Calculated properties

According to r2SCAN ΔSCF on HSE06 geometries, an O atom (bonded to 2 Si at 1.61 to 1.66 Å with an angle of 140°; 3.7 Å from the defect's centre; at the interface) at a Si dangling bond (backed by three Si, a centre of the Pb family) (charge -1; 1.2 Å into the Si from the interface) in a stack of SiO<sub>2</sub>/Si(111) (model 2) (remark: atoms' shifts narrowly missed their lab check; one small model of the interface) has a ΔE<sub>B</sub>(O 1s) relative to the same atom in the defect-free system of -0.42 eV.

At the r2SCAN+rVV10 level, a top Zn atom (originally bonded to 5 F) carrying 2 dmae (the surface has 2 F fewer; dmae = 2-dimethylaminoethoxide) on (110) ZnF<sub>2</sub> surface (surface area of 1.65 nm² per cell) (remark: a state may be metastable) shows an atomic charge of Zn from Bader analysis of 1.45 e, a net Bader charge of all ligands of -1.01 e, an outward displacement of the Zn atom of 0.08 Å, a minimum Zn-surface bond length of 1.96 Å and a number of unbroken bonds between the Zn atom and the surface of 3.

According to rev-vdW-DF2, an ordered monolayer of the carboxylic acid C8H8O2 (R-COOH → RCOO* + ½ H2, R = benzyl) on bare Cu(111) (4.55 molecules per nm², 2 per cell) has an average number of bonds to the surface of 2 per molecule and an average O(molecule)–Cu(surface) bond distance of 2.00 Å.

At the RPBE//rev-vdW-DF2 level, N<sub>2</sub>H<sub>4</sub>* → 2 NH<sub>2</sub>* on Cp-precovered Rh(111) (1.9 Cp/nm²) (in-plane cell area 1.57 nm²) (remark: not checked against measurements) shows a reaction energy relative to isolated adsorbed species, without coadsorbate interactions of -1.09 eV.

According to ωB97M-V/SMD//B3LYP-D4, the second saddle point along the reaction path for Sc–N bond rupture by H<sub>3</sub>PO<sub>4</sub> in water-solvated ScF<sub>2</sub>(H<sub>2</sub>O)-NHSc(OH)<sub>2</sub>(H<sub>2</sub>O) (cluster model for ScN) (3 further explicit waters, etchant at 1 mol/L, a path on which the metal first binds the new group; at this point: Sc-N breaks and H transfer) has a Wiberg bond order between the central Sc and the leaving N of 0.11, a central Sc atomic charge (IAO) of 1.46 e and an IAO charge q(N) of the leaving atom of -0.99 e.

According to HSE06, the point defect Pt<sub>Zr</sub> in monoclinic ZrO<sub>2</sub> (M<sub>tot</sub> = 1 μ_B at q = -1, M<sub>tot</sub> = 0 μ_B at q = -2, metastable state at q = -2) (remark: one charge is never the lowest (negative U); the host also self-traps holes; such barriers missed their lab check, and real ones can be far lower) has a classical barrier for hole capture at charge state -2 (configuration-coordinate diagram) of 1.67 eV and a nonradiative hole capture barrier in the Marcus approximation, charge state -2 before capture of 1.39 eV.

At the rev-vdW-DF2 level, a 4-atom Bi cluster on bare Si(100), with buckled dimers (p(2×2)) (unreacted with the surface) (remark: the same calculation in r2SCAN+rVV10 missed its lab check) shows a relative energy of the upright or heaped isomer with respect to the flat-lying isomer of 0.54 eV.

At the HSE06 level, As on Si's site next to Sn on Si's site in alpha-quartz SiO2 [P3221] (charge 0, spin 1/2, about C1 symmetry, nucleus: Si with 4 O at 1.61 to 1.62 Å, 3.15 Å from the atom with the most spin) (remark: this charge is never the stable one; the isotropic part lacks core polarization) shows a smallest-magnitude principal value of the ²⁹Si hyperfine tensor of -17.1 MHz, a ²⁹Si A-tensor principal component of second-largest magnitude of -17.2 MHz and a ²⁹Si principal hyperfine coupling constant of largest magnitude of -26.3 MHz.

At the r2SCAN level, ruthenium diffusion along the CSL heterointerface of Cu(111) and Ti(0001) (surface cell ratio 4:3, misorientation 30°, Ti strain ε1 = -0.6%, ε2 = -0.6%) (remark: this method missed its lab check; an idealized interface; metastable, as the host can rebuild around the defect; the defect probably lies lower away from the interface) shows an energy change on segregation from the lowest-energy site in bulk Cu (negative if energetically favourable) of -1.17 eV.

According to r2SCAN, cleavage through a sheet of Mg on Ir sites in the (111) plane of Ir [Fm-3m] (3.91 Mg per nm² or 1 per 4 primitive cells of the plane, neutral cell, cut between atomic planes 2.22 Å apart, with Mg on the relaxed surface after cleaving) has a work function (of the face with Mg) of 4.87 eV.

At the harmonic transition-state theory on optB88-vdW//rev-vdW-DF2 level, CH<sub>3</sub>CH<sub>2</sub>OH* → CH<sub>2</sub>CH<sub>2</sub>OH* + H* on Ru(0001) with 3.1 Me-amd per nm² (1.59 nm² cell, Me-amd: N,N'-dimethylacetamidinate) (remark: the same calculation in rev-vdW-DF2 missed its lab check on clean surfaces' barriers) shows a log10 of the forward rate coefficient in s⁻¹ at 200 °C of 0.5, a log10 of the forward rate coefficient in s⁻¹ at 300 °C of 2.4, a log10 of the forward rate coefficient in s⁻¹ at 400 °C of 3.8, a lg(k<sub>rev</sub>/s⁻¹) at 300 °C, site-normalised, unit coverages of 8.3 and a decadic logarithm of the reactive sticking coefficient at 300 °C in the absence of blocking by the layer of -9.5.

At the binary-encounter-Bethe (BEB) theory on Hartree-Fock orbitals with an ωB97M-V threshold level, gaseous BMeF (name: fluoro(methyl)boron) (remark: this method missed its lab check) shows a maximum total electron-impact ionization cross section of 5.59 Å².

According to r2SCAN ΔSCF on r2SCAN+rVV10 geometries, an N atom (in C8H25HfN4; bonded to H, 2 C and Hf) of reacted Hf(NMe2)4 (split into C6H18HfN3 (on O) and C2H7N (with H from the slab, with no bond to the surface)) on (OH + H)/GaN(10-10) (one Ga-OH bond per top Ga, one N-H bond per top N) (adsorbate coverage of 1.01 per nm²) (remark: not checked against measurements; other products may be lower) has a ΔE<sub>B</sub>(N 1s) vs. N bonded to 2 C and 1 Hf in Hf(NMe2)4(g) of 1.50 eV, a N 1s core-level shift in the initial-state approximation, referenced to N bonded to 2 C and Hf in gas-phase Hf[N(CH3)2]4 of 1.89 eV and a final-state relaxation part of the N 1s chemical shift relative to N bonded to 2 C and one Hf in an isolated Hf(NMe2)4 molecule of -0.39 eV.

According to r2SCAN on r2SCAN+rVV10 geometries, anatase TiO<sub>2</sub> (101) (bulk I41/amd, free-standing slab, 4 cation layers) (2×1 cell, 1 × (3 O replaced by 2 N) on each face per 39 Å² cell) (remark: not checked against measurements) has a surface energy per unit area (mean of both faces, relative to the crystal and free NH3 and H2O at 0 K) of 2.76 J m⁻², an E<sub>sub</sub> per 2 N replacing 3 O (bare film reference, NH<sub>3</sub> source, H<sub>2</sub>O by-product, negative if favorable) of 5.047 eV and a magnitude of the vacuum-level step across the film of 0.00 eV.

At the r2SCAN on HSE06 geometries level, the point defect Mn<sub>Hf</sub> in hafnium zirconium oxide (HfZrO<sub>4</sub>) [Pc, #7] (polar orthorhombic phase, Hf and Zr in alternate (001) planes, charge 0, spin 3/2, about C1 symmetry, nucleus: Zr with 7 O at 2.03 to 2.31 Å, 3.38 Å from the atom with the most spin) (remark: not checked against measurements) shows a quadrupolar coupling constant of ⁹¹Zr of -25.7 MHz.

According to r2SCAN, an O atom (of a hydroxyl; neighbours Zn at 1.96 Å (which has 4 O), Ga at 2.15 Å (5 O), In at 2.31 Å (5 O); H at 0.991 Å; 0.99 Å from the defect) at interstitial H (charge -1; as a hydroxyl; nearest metals Ga at 2.4 Å, In at 2.5 Å, Ga at 2.5 Å, Zn at 2.6 Å and Zn at 2.6 Å) in amorphous In-Ga-Zn oxide (In:Ga:Zn = 5:1:6) (remark: not checked against measurements; a learned potential made the glass; it may ionize in a larger cell; metals trap two of the electrons, and in HSE06 such forms are almost never as stable as charge +1; includes a lasting rearrangement of the glass; without the cell's charged background, about 0.2 eV higher per unit of positive charge; with the core hole its sign may differ) has an initial-state O 1s core-level binding energy shift relative to the O average in the defect-free film of 0.82 eV and an initial-state chemical shift of the O 1s XPS binding energy from the same atom's defect-free value of 0.39 eV.